Q: What does ωB97M-V//r2SCAN+rVV10 give for the reaction O-H* + Mo(cht)(CO)3 → O-Mo(CO)3(cht·H)* (Mo(cht)(CO)3 = tricarbonyl(cycloheptatriene)molybdenum) at a full inhibitor layer of acetic acid (bound by AcOH + OH* → C2H3O2* + H2O; 3.4 per nm²) on amorphous SiO2 with 4.1 OH per nm² (1.45 nm² cell) (remark: not checked against measurements; one patch of a glass that a learned potential made; the slab has a lower form)?
A: The ΔE_TS (vs. separated reactants) is 1.17 eV, the E_TS − E_IS, with the adsorbed state as initial state (IS) is 1.97 eV, the inhibitor-induced shift in transition-state energy (inhibited minus uninhibited surface, each at its best site) is 1.14 eV and the E(adsorbed products) − E(separated reactants) is 0.56 eV.

Task: estimate the rev-vdW-DF2//r2SCAN+rVV10 result for the reaction HexSH → C6H13S* + H* (by S-H scission; HexSH = hexanethiol) on Cu (111), bare (supercell area of 0.88 nm²) (remark: r2SCAN+rVV10 missed its lab check on barriers).
Answer: ΔE_TS (vs. separated reactants) -0.62 eV

Task: estimate the ωB97M-V//r2SCAN+rVV10 result for the reaction O-H* + Ru(EtCp)2 → O-Ru(EtCp)* + EtCpH (Ru(EtCp)2 = bis(ethylcyclopentadienyl)ruthenium) at a full inhibitor layer of (dimethylamino)trimethylsilane (bound by SiMe3(NMe2) + H* → SiC3H9* + C2H7N; 3.0 per nm²), less one molecule per cell, on hydroxylated monoclinic ZrO2(-111), with 4.5 bridging OH per nm² (1.33 nm² cell) (remark: not checked against measurements).
Answer: ΔE_TS (vs. separated reactants) 2.42 eV, E_TS − E_IS, with the adsorbed state as initial state (IS) 3.70 eV, inhibitor-induced shift in transition-state energy (inhibited minus uninhibited surface, each at its best site) 1.41 eV, E(adsorbed products) − E(separated reactants) 1.67 eV and reaction energy from the separated reactants to the separated products 1.39 eV

Q: What does r2SCAN on r2SCAN+rVV10 geometries give for the reaction Si-N + HF → Si-F + H-N of one molecule with one Si-N bond in Si4O5N2 (amorphous) (for one 1.62 Å Si–N bond selected for low transition-state energy, attacked Si coordinated by 3 N and 1 O, leaving N by 2 Si, Si–N–Si angle 142°) (remark: barely checked against measurements; a learned potential made the glass; probably about 0.2 eV too low, to judge by coupled cluster on molecules; the highest of 3 saddles; the attacked bond doesn't fully break; a higher saddle may lie on the way)?
A: The relative TS energy ΔE_TS (w.r.t. the gas-phase reactant and guest-free glass) is -0.10 eV and the E_TS − E(lowest state of the molecule beside the bond) is 0.33 eV.

Task: estimate the rev-vdW-DF2//r2SCAN+rVV10 result for the reaction HfCl4 → HfCl3* + Cl* at a full inhibitor layer of CF3COOH (bound by CF3COOH → C2OF3* + O* + ½ H2; 3.4 per nm²), less one molecule per cell, on bare W(110) (1.48 nm² cell) (remark: not checked against measurements; an unconfirmed saddle).
Answer: ΔE_TS (vs. separated reactants) -1.48 eV and inhibitor-induced shift in transition-state energy (inhibited minus uninhibited surface, each at its best site) 1.14 eV

Q: What does r2SCAN+rVV10 give for the reaction O-H* + HfCl4 → O-HfCl3* + HCl at a full inhibitor layer of (dimethylamino)trimethylsilane (bound by SiMe3(NMe2) + H* → SiC3H9* + C2H7N; 2.5 per nm²) on a-Si2N2O (NH2: 1.7 nm⁻², OH: 3.4 nm⁻², NH: 3.4 nm⁻²) (supercell area of 1.18 nm²) (remark: not checked against measurements; from a constrained structure, not a true saddle; its edge-sharing tetrahedra may be unusually reactive; one patch of a glass that a learned potential made; the slab has a lower form)?
A: The ΔE_TS (vs. separated reactants) is 1.59 eV, the E_TS − E_IS, with the adsorbed state as initial state (IS) is 2.14 eV and the inhibitor-induced shift in transition-state energy (inhibited minus uninhibited surface, each at its best site) is 2.49 eV.

Q: What does optB88-vdW//r2SCAN+rVV10 give for the reaction O-H* + Ru(tmm)(CO)3 → O-Ru(CO)3(tmm·H)* (Ru(tmm)(CO)3 = tricarbonyl(trimethylenemethane)ruthenium) at a full inhibitor layer of 3-hexyne (bound by hexyne + H* → C6H11*; 2.7 per nm²), less one molecule per cell, on amorphous MoO3 slab with a surface OH density of 4.1 per nm², modeling the native oxide on molybdenum (supercell area of 1.46 nm²) (remark: not checked against measurements; a surface atom is drawn up, over an unknown barrier; an unconfirmed saddle; one patch of a glass that a learned potential made)?
A: The ΔE_TS (vs. separated reactants) is 0.70 eV, the E_TS − E_IS, with the adsorbed state as initial state (IS) is 1.75 eV and the inhibitor-induced shift in transition-state energy (inhibited minus uninhibited surface, each at its best site) is 0.70 eV.

Task: estimate the ωB97M-V//r2SCAN+rVV10 result for the reaction O-H* + Hf(OtBu)4 → O-Hf(OtBu)3* + tBuOH (Hf(OtBu)4 = tetrakis(tert-butoxo)hafnium) at a full inhibitor layer of aniline (bound by aniline + OH* → C6H6N* + H2O; 4.2 per nm²) on amorphous HfO2 with 6.7×10¹⁴ OH/cm² (supercell area of 1.19 nm²) (remark: not checked against measurements; a surface atom is drawn up, over an unknown barrier; an unconfirmed saddle; one patch of a glass that a learned potential made).
Answer: ΔE_TS (vs. separated reactants) 1.16 eV and inhibitor-induced shift in transition-state energy (inhibited minus uninhibited surface, each at its best site) 3.29 eV

Q: What does optB88-vdW//r2SCAN+rVV10 give for the reaction [C6H6N]* + MoO2Cl2 → Cl* + [C6H6N]MoO2Cl* at a full inhibitor layer of aniline (bound by aniline → C6H6N* + H*; 4.5 per nm²) on clean C54-TiSi2(001) surface (supercell area of 1.57 nm²) (remark: not checked against measurements; from a constrained structure, not a true saddle; the slab has a lower form; the top may be a constrained point on the way into the layer)?
A: The ΔE_TS (vs. separated reactants) is 0.64 eV.

Q: What does PBE0-D3(BJ) on r2SCAN+rVV10 geometries give for the reaction Ti-O + H2O → Ti-OH + H-O of one molecule with one Ti-O bond in TiSi2O6 (amorphous) (lowest of all such bonds tested) (remark: barely checked against measurements; a learned potential made the glass; probably about 0.2 eV too low, to judge by coupled cluster on molecules; the search is unsure in glasses with a metal)?
A: The relative TS energy ΔE_TS (w.r.t. the gas-phase reactant and guest-free glass) is -0.48 eV.

Task: estimate the r2SCAN on r2SCAN+rVV10 geometries result for the reaction Si-F + H2O → Si-OH + HF of one molecule with one Si-F bond in amorphous fluorinated silicon oxide (SiOF) with 7 at.% fluorine (simulation cell Si36F8O68) (for one representative 1.58 Å bond, attacked Si with Si–F 1.58 Å and Si–O 1.60, 1.60 and 1.63 Å, leaving F bonded to 1 Si) (remark: barely checked against measurements; the glass is a bond-switching model; probably about 0.2 eV too low, to judge by coupled cluster on molecules).
Answer: relative TS energy ΔE_TS (w.r.t. the gas-phase reactant and guest-free glass) 1.09 eV and E_TS − E(lowest state of the molecule beside the bond) 1.42 eV

Task: estimate the rev-vdW-DF2 on r2SCAN+rVV10 geometries result for the reaction Si-O + HF → Si-F + H-O of one molecule with one Si-O bond in organosilicate glass (SiCOH) with CH2 as a quarter of its bridges (modelled as Si32C16O48H32) (lowest found in a search over such bonds) (remark: barely checked against measurements; the glass is a bond-switching model; probably about 0.2 eV too low, to judge by coupled cluster on molecules).
Answer: relative TS energy ΔE_TS (w.r.t. the gas-phase reactant and guest-free glass) 0.41 eV